DFT results

amorphous SiO2 with 4.1×10¹⁴ OH/cm², reaction O-H* + Hf(NO3)4 → O-Hf(NO3)3* + HNO3, at a gas pressure of 10 Pa, in a 1.45 nm² simulation cell by transition-state theory on rev-vdW-DF2//r²SCAN+rVV10 (remark: this method missed its lab check on sticking probabilities; one patch of a glass that a learned potential made; the slab has a lower form) -> Arrhenius activation energy of the reaction from the adsorbed state (250 °C) 1.10 eV, log10 of the rate constant of the reaction from the adsorbed state in s⁻¹ (250 °C) 4.0, log10 of the reverse rate constant in s⁻¹ (250 °C) 8.0, log10 of the reaction probability per collision (250 °C) -5.0
Si (Fd-3m) with Bi on 1.85% of the Si sites (9.2×10²⁰ cm⁻³), periodic array of neutral dopants, at the undoped r2SCAN lattice, no spin-orbit coupling by HSE06 on r²SCAN geometries (remark: not checked against measurements) -> Fermi level above the conduction band edge (undoped host with as many electrons in jellium) 0.269 eV
Ru [P63/mmc], O-O pair (interstitial O), 96-site supercell, 2.48 Å apart, sharing 1 host neighbour, each O beside 4 Ru by r²SCAN -> change in the relaxation volume on pairing 0.0 Å³, largest displacement of a host atom 0.56 Å, Bader charge of O -0.96 e, shortest O-Ru distance (the lower of its 2 distinct values) 1.89 Å, shortest O-Ru distance (the higher of its 2 distinct values) 1.91 Å
surface dissociation step Al(CH3)F2* + * → Al(CH3)F* + F* on Al/Co-terminated CoAl(110) by RPBE//rev-vdW-DF2 -> activation barrier from the adsorbed reactant 0.65 eV, energy of the transition state relative to the gas-phase reactant -0.30 eV
reaction of Al(CH3CH(CH2)CH3)2* with TiF4* to form Al(CH3CH(CH2)CH3)2F* and TiF3* on Al-terminated Al3Ti(110) by RPBE//rev-vdW-DF2 (remark: this method puts whole depositions too far uphill) -> reaction energy (each species adsorbed separately) 0.62 eV
the gas-phase reaction Nb(OEt)5 → NbH(OEt)4 + MeCHO by r²SCAN-D4//PBE0-D3(BJ) (remark: not checked against measurements; the saddle lies below the separated products) -> activation enthalpy at 298 K (one step) 167.0 kJ/mol
the aqueous cleavage of the Si-N bond of Si(NH2)2-NH in the ring Si(NH2)2NH(SiH2NH) (a cluster model of silicon nitride) by water (helped by H3PO4), 3 further explicit waters, etchant at 1 mol/L, associative path by B3LYP-D4/C-PCM (remark: this method missed its lab check; probably overstates the barrier, as another protonated group would leave first; another path, with a much lower barrier, may be taken instead; ωB97M-V's Si-N barriers are far below those from measured etch rates) -> Gibbs energy rise at 25 °C (between the two points that set ωB97M-V's barrier) 83.5 kJ/mol
2H-WSe2 (space group P63/mmc) with V replacing 3.12% of the W atoms (5.0×10²⁰ cm⁻³), layered bulk, periodic dopants (q = 0), undoped r2SCAN+rVV10 cell, w/o SOC by TASK on r²SCAN+rVV10 geometries (remark: not checked against measurements) -> number of free holes per dopant 1